Task: estimate the HSE06 on r2SCAN geometries result for an O atom (bonded to 2 In and 2 Zn at 1.98 to 2.17 Å) (the higher in coupling of 2 such) in In-Ga-Zn oxide (amorphous, 5:1:3 metal atomic ratio) (defect-free, melt-quenched sample 1) (remark: such values missed their lab check; a learned potential made the glass).
Answer: oxygen-17 quadrupolar coupling C_Q 2.22 MHz